Calculated properties

Cd-doped γ-InSe (space group R3m), 2% Cd on the In sublattice, 3.4×10²⁰ cm⁻³, bulk van der Waals crystal, ordered neutral dopants on the site next to 3 Se and 1 In in the layer's upper half along z, lattice fixed at undoped-host r2SCAN+rVV10 values, 3m site, without spin-orbit coupling
functional: LAK on r2SCAN+rVV10 geometries
remark: the same calculation in HSE06 missed its lab check; another form is close in energy, and other methods may prefer it
calculated change in the band gap on doping (between the host-like band edges): -0.014 eV

2H-MoTe2 (P63/mmc) with Ru on 4.17% of the Mo sites (5.4×10²⁰ cm⁻³), bulk layered crystal, periodic array of neutral dopants, at the undoped r2SCAN+rVV10 lattice, site symmetry mm2, no spin-orbit coupling
functional: r2SCAN on r2SCAN+rVV10 geometries
remark: not checked against measurements; another form is close in energy, and other methods may prefer it; other states lie between the host-like edges
calculated change in the band gap on doping (between the host-like band edges): 0.054 eV

P63mc 4H-SiC with 1.56% substitution of C by O (7.6×10²⁰ cm⁻³), charge-neutral periodic doping, quasicubic site bonded to 4 silicon atoms, cell fixed to the undoped r2SCAN lattice, dopant site symmetry m, no spin-orbit interaction
functional: LAK on r2SCAN geometries
remark: not checked against measurements; another form is close in energy, and other methods may prefer it; other states lie between the host-like edges
calculated change in the band gap on doping (between the host-like band edges): 0.055 eV

cubic ZnS (F-43m) doped with Br on 6.25% of the S sites (1.6×10²¹ cm⁻³), periodically doped with neutral impurities, r2SCAN cell parameters from before doping, excluding SOC
functional: r2SCAN meta-GGA
remark: the same calculation in HSE06 missed its lab check
calculated change in the band gap on doping (between the host-like band edges): -0.010 eV